Simulation summary

compound	system	method	remark	result
InGaZnO4 in the amorphous phase	O atom (bonded to 1 In, 1 Ga and 1 Zn; 2.46 Å from the defect) at an O vacancy holding one H (charge +1; as H on metal; the missing O was bonded to 2 Ga and 1 Zn; nearest metals Zn at 2.2 Å, Ga at 2.2 Å, Ga at 2.4 Å, Zn at 2.8 Å and Ga at 3.2 Å)	r2SCAN	such values missed their lab check; a learned potential made the glass	¹⁷O quadrupole coupling constant (C_Q) 5.31 MHz; EFG asymmetry parameter η 0.30
hydroxyl-covered monoclinic HfO2(-111) with OH densities of 2.3 nm⁻² (terminal) and 2.3 nm⁻² (bridging)	C atom (bonded to 2 H, O and C) of intact adsorbed SiMe3(OEt), surface concentration Γ = 0.76 nm⁻²	PBEsol ΔSCF on r²SCAN+rVV10 geometries	its lab check passed, but had no case like this	EB(C 1s) (adsorbate-free surface E_vac = 0, calibrated to one experimental line) 291.56 eV
antiparallel bilayer of SnS2 on GaSe with its upper layer shifted 7/12 of the cell's long diagonal from AbbA AcB stacking	sites lettered from the bottom, anions in capitals, strained to a common lattice, AbbA BaC is at 1/3	r²SCAN+rVV10	not checked against measurements	energy difference from the AbbA BaC stacking order 9.72 meV per unit cell; interlayer separation measured between the facing planes of atoms 3.237 Å; out-of-plane potential difference (top minus bottom, in vacuum) -57.4 mV
amorphous multicomponent oxide with In, Ga and Zn cations in a mole ratio of 2:3:1	In atom (bonded to 5 O; 3.75 Å from the defect) at an O vacancy holding one H (charge -1; as H on metal; the missing O was bonded to 1 In and 2 Ga; nearest metals Ga at 2.0 Å, In at 2.1 Å, Ga at 2.2 Å, Ga at 2.6 Å and Ga at 3.4 Å)	r2SCAN	not checked against measurements; a learned potential made the glass; it may ionize in a larger cell; metals trap two of the electrons, and in HSE06 such forms are almost never as stable as charge +1; without the cell's charged background, about 0.2 eV higher per unit of positive charge; with the core hole its sign may differ	initial-state In 1s core-level binding energy shift relative to the In average in the defect-free film 0.14 eV; ΔEB(In 1s, initial state) with respect to the same site in the defect-free cell -0.06 eV
neutral B atom interacting with a neutral Se atom in vacuum	state: lowest found, energy reference: free atoms	scalar-relativistic MP2	not checked against measurements	V(r = 0.8 Å) 81.38 eV; V(r = 0.9 Å) 51.07 eV; V(r = 1 Å) 30.66 eV; V(r = 1.1 Å) 16.82 eV; V(r = 1.2 Å) 7.679 eV; V(r = 1.3 Å) 1.846 eV
the aqueous half-reaction [CoCl2(H2O)4]⁺ + e⁻ ⇌ [CoCl2(H2O)4]	-	PBE0-D3(BJ)/SMD//B3LYP-D4 with no outer waters and a literature proton hydration energy	the same calculation in ωB97M-V/SMD missed its lab check; the method's mean absolute error on like measurements is 0.38 V; a closed shell was kept, though an open one is lower	E° vs SHE 2.22 V
slab model of the monoclinic ZrO2 (001) surface (P21/c, free-standing, 5 cation layers)	clean surface	r²SCAN+rVV10	not checked against measurements; the k-mesh can miss a band edge	ionisation energy (mean of both faces) 7.33 eV; depth of the conduction band minimum below the vacuum level, averaged over both faces 3.37 eV; calculated E_gap (counting any surface states) 3.95 eV
gas-phase dissociative electron attachment e⁻ + MoCp2(NH2)2 → MoCp(NH2)2 + Cp⁻	-	B2GP-PLYP-D3(BJ)//ωB97X-D3(BJ)	not checked against measurements; a ground state's spin is unsure	thermodynamic energy threshold E_thr at 0 K 0.96 eV
polar orthorhombic HfO2 (No. 29) with Sr on 6.25% of cation sites, filling adjacent cation planes perpendicular to the b axis one after another, and compensating vacancies on 3.12% of O sites	mechanically free Hf30Sr2O62 cell, single-domain switching by way of Pbcm, oxygen traversing the cation layers	r2SCAN	the same calculation in r2SCAN+rVV10 missed its lab check; real films switch at far lower fields	ideal coercive field from the steepest point of the switching energy profile, forward 21.7 MV/cm; theoretical intrinsic coercivity from the steepest slope of the polarization-reversal path, backward 21.6 MV/cm
bare W(110)	reaction Hf(NMe2)4 → C8H23HfN4* + H* (by C-H scission; Hf(NMe2)4 = tetrakis(dimethylamido)hafnium) at a full inhibitor layer of hexafluoroacetylacetone (enol) (bound by Hhfac → C5HO2F6* + ½ H2; 2.0 per nm²), less one molecule per cell,, 1.48 nm² cell, gas at 10 Pa	transition-state theory on r²SCAN+rVV10	not checked against measurements; with estimated vibrations	log10 of the site-normalised net rate (s⁻¹) at 150 °C, parallel reactions not considered 4.1; log10 of the site-normalised net rate (s⁻¹) at 250 °C, parallel reactions not considered 4.0; log10 of the site-normalised net rate (s⁻¹) at 350 °C, parallel reactions not considered 3.2
gas-phase reaction Ir(thd)(chd) + H2 → IrH(chd) + Hthd	chd: 1,3-cyclohexadiene, thd: 2,2,6,6-tetramethyl-3,5-heptanedionato	ωB97M(2)//PBE0-D3(BJ)	not checked against measurements	reaction enthalpy at 298 K 174.5 kJ/mol
iodine transfer from adsorbed SiIOCH(CH2N(CH3)2)(CH3) to the Ni/Si-terminated NiSi(111) surface leaving adsorbed SiOCH(CH2N(CH3)2)(CH3)	-	rev-vdW-DF2	this method missed its lab check	reaction barrier measured from the adsorbed reactant 0.03 eV
gas-phase TiCl4 + Zn(C2H5)2 ligand-exchange product complex before dissociation into Ti(C2H5)Cl3 and Zn(C2H5)Cl	singlet state	ωB97X-D3(BJ)	-	MBO of the extra Cl–Zn bond between the two reactants 0.51; Hirshfeld charge of the first reactant fragment -0.30 e
neutral Ag atom interacting with a neutral In atom in vacuum	energy: CM frame, scattering: classical, potential: repulsive part, state: lowest found	scalar-relativistic ωB97M-V	not checked against measurements	σMT(E = 100 eV) 5.41 Å²; σMT(E = 300 eV) 3.49 Å²; σMT(E = 1000 eV) 1.94 Å²; σMT(E = 3000 eV) 1.06 Å²
a 4-layer stack of WS2 in AbA BaB AbA BaB stacking	sites lettered from the bottom, anions in capitals	LDA	not checked against measurements	mean on-site electrostatic potential of layer 2 with respect to that of layer 1 (layers labeled from the bottom) 11.8 mV; mean on-site electrostatic potential of layer 3 with respect to that of layer 2 (layers labeled from the bottom) 0.0 mV; mean on-site electrostatic potential of layer 4 with respect to that of layer 3 (layers labeled from the bottom) -11.8 mV
the reaction HCOOH* → HCOO* + H* on Mo(110) precovered with 5.3 Cl per nm²	1.12 nm² cell	harmonic transition-state theory on r²SCAN+rVV10//rev-vdW-DF2	the same calculation in rev-vdW-DF2 missed its lab check on clean surfaces' barriers; the barrier may be too high, as the path starts above the reactants' lowest state; the layer rearranges into a higher form than its reference, and a lower one may exist; any barrier to entering the layer is left out	log10 of the reactive sticking coefficient at 300 °C, neglecting site blocking by the layer 0.0
aqueous Si–Si oxidation with HO2⁻ as the oxidant at the SiF2-Si edge unit of a Si(100) cluster model (ten-atom Si cage, dangling bonds saturated with hydrogen)	stepwise oxidation mechanism, 3 additional explicit waters, etchant concentration 1 mol/L	ωB97M-V/SMD//B3LYP-D4	this method missed its lab check; no saddle was found, so a constrained structure stands in for it	free energy of the Si–O bond-forming transition state TS1 relative to the isolated reactants at 25 °C 25.8 kJ/mol
gas-phase reaction [ZnCl(OAc)]2 → 2 ZnCl(OAc)	-	ωB97M-V//PBE0-D3(BJ)	not checked against measurements	enthalpy of dissociation at 298 K 111.9 kJ/mol; reaction Gibbs free energy at 298 K and 1 bar 57 kJ/mol; reaction Gibbs free energy at 500 K and 1 bar 18 kJ/mol; reaction Gibbs free energy at 700 K and 1 bar -21 kJ/mol
fcc Ir Σ9 (221)[1-10] symmetrical tilt grain boundary with P impurity	preferred interstitial site, areal solute density 1/0.89 nm⁻²	r2SCAN	this method missed its lab check	solute segregation energy, referenced to a substitutional site in bulk Ir (negative values favour segregation) -2.12 eV
dissociation of TiBr4 into TiBr3 and Br in the gas phase	-	ωB97M-V//ωB97X-D3(BJ)	not checked against measurements; unsure, as CCSD(T) disagrees	BDE(0 K) 2.84 eV
protolytic elimination of HF from WF6 + HI to form WF5I in the gas phase	-	r²SCAN-D4//ωB97X-D3(BJ)	the same calculation in ωB97M-V missed its lab check on transition metals' reaction enthalpies	enthalpy of reaction at 298 K 60.7 kJ/mol
amorphous Ga-Zn-O with Ga:Zn = 2:1	O atom (neighbours Ga at 1.82 Å (which has 4 O), Ga at 1.86 Å (3 O), Zn at 2.00 Å (4 O); 2.72 Å from the defect) at an O vacancy (charge +1; the missing O was bonded to 2 Ga and 1 Zn; nearest metals Ga at 1.9 Å, Zn at 2.3 Å, Ga at 2.4 Å, Ga at 2.9 Å and Ga at 3.3 Å)	r2SCAN	not checked against measurements; a learned potential made the glass; this form is never the stable one in HSE06	contact hyperfine parameter for O-17 -75.0 MHz; ¹⁷O hyperfine tensor eigenvalue closest to zero -62.0 MHz; oxygen-17 principal hyperfine parameter A of intermediate magnitude -62.0 MHz; ¹⁷O hyperfine principal value (largest in magnitude) -101 MHz
α-cristobalite SiO2(101) with 4.9 F per nm²	etch step (*O)SiF3 + CHF3(g) → *OCHF2 + SiF4(g) (CHF3 breaking the last Si-O back bond; once the site has reacted with 2 HF), 1.63 nm² cell	HSE06-D3(BJ)//r²SCAN+rVV10 with a ωB97M-V cluster correction	not checked against measurements	pre-reaction adsorption energy (negative = favorable) -0.17 eV; reaction energy ΔEr (free reactants → free products) 0.03 eV; energy of the adsorbed products relative to the separated reactants -0.21 eV; energy required to desorb the volatile reaction product 0.23 eV
gaseous Al(acac)Cl2	10 Pa in 100 Pa of N2, acac: acetylacetonate	unimolecular rate theory on PBE0-D3(BJ)	the same calculation in ωB97M-V missed its lab check on main-group rates; faster routes may be missing	log10 of the upper limit to the total single-step unimolecular decomposition rate in s⁻¹ at 100 °C -29.7; log10 of the upper limit to the total single-step unimolecular decomposition rate in s⁻¹ at 200 °C -18.9; log10 of the upper limit to the total single-step unimolecular decomposition rate in s⁻¹ at 300 °C -12.0; log10 of the upper limit to the total single-step unimolecular decomposition rate in s⁻¹ at 400 °C -7.9; temperature at which the maximum estimate of the total one-step unimolecular dissociation rate reaches 0.01 s⁻¹ 640 °C